Simulation summary

| Crystal | Symmetry | Case | Functional | Conduction-band effective mass [m_e] |
|---|---|---|---|---|
| InGa3O6 | Cm | +1% biaxial strain in the (010) plane | PBEsol | 0.21 |
| orthorhombic Ba₃ZrTi₂O₉ | Amm2 | - | PBEsol | 0.65 |
| orthorhombic ordered HfSn₀.₅Ge₀.₅O₄ | Cmmm | +1.5% biaxial (010) strain at constant perpendicular cell length | r2SCAN | 0.34 |
| rhombohedral zinc metastannate | R32 | - | r2SCAN+rVV10 | 0.21 |